Computed values

gallium(III) nitride, vacancy-Ge pair (VGa–GeGa), charge +1, spin 3/2, about C1 symmetry, nucleus: Ga with 4 N at 1.92 to 1.97 Å, 5.18 Å from the atom with the most spin / hybrid DFT (HSE06) (remark: the ground state is unsure) / C_Q(⁶⁹Ga) -9.57 MHz / electric field gradient asymmetry parameter 0.24 / local spin population from Voronoi analysis -0.005 electrons / l = 0 projected spin population in the atom's PAW sphere -0.006 electrons / spin-up minus spin-down p occupation in the atom's PAW sphere -0.011 electrons / d-projected spin magnetization within the atom's PAW sphere 0.010 electrons
β-gallia (C2/m, no. 12), N-N pair (NO–NO), charge +1, spin 1/2, on the O site with 3 Ga at a mean 1.87 Å and the O site with 3 Ga at a mean 1.87 Å, about C2h symmetry, nucleus: Ga with 4 O at 1.83 to 1.86 Å, 4.16 Å from the atom with the most spin, mean of 4 alike / hybrid DFT (HSE06) (remark: this charge is never the stable one) / C_Q(⁶⁹Ga) 16.5 MHz / electric field gradient asymmetry parameter 0.50 / local spin population from Voronoi analysis 0.000 electrons